AuHg4P4Pt19 in I4/mmm by MS2 => mean density of states in a window of roughly ±0.4 eV centred on EF 0.409 states/eV per atom
(11-20)-oriented ordered Ta0.5Nb0.5C surface in R-3m, 6.3 Å film by r²SCAN+SOC (remark: doubtful) => mean density of states in a window of roughly ±0.2 eV centred on EF 0.419 states/eV per atom
GaO3Sc in R3c by GGA-PBEsol => formation enthalpy -2.74 eV/atom
Ge6SiC in P3m1, (11-20) surface, 9.6 Å film by GGA-PBE => ⟨dNN⟩ 2.264 Å, separation of the film's two opposite outermost atomic planes 8.942 Å, shortest interatomic distance 1.890 Å
BiSbS3, sheet by GGA-PBE => conduction band minimum below the vacuum level 5.18 eV
γ-lithium aluminium oxide, neutral point defect Va_{Al}, 32-atom cell, from the pure elements by BLYP (remark: doubtful: it includes the strain energy of another functional's geometry) => E_f 12.76 eV
(100)-oriented GaInSTe surface in Pmn2_1, 6.1 Å film by PBE0@PBE (remark: doubtful) => theoretical Eg 1.49 eV
S3SeTeZn5 in Cm, neutral point defect Va_{S} (site 3 of 3), 30-atom cell by GGA-PBE => mean radial displacement of the defect's first coordination shell (positive outward) -0.198 Å, maximum change in position of a host atom 0.830 Å
LiH in Fm-3m, (001) surface, 16.1 Å film by r²SCAN => E_vac − E_VBM 4.31 eV
(110)-oriented B2Co3Fe surface in Fmm2, 5.5 Å film by r²SCAN (remark: doubtful: it includes the strain energy of another functional's geometry) => E_surf 2.75 J m⁻²
Al5As4Sb in I-4m2, neutral Sb interstitial, 30-atom cell, from the pure elements by MACE-MPA-0 (machine-learned potential) => E_f 3.01 eV
As2Te3 (diarsenic tritelluride) in C2/m, ultrathin sheet, 3 layers by PBE+D3(BJ) => E_vac − E_VBM 4.74 eV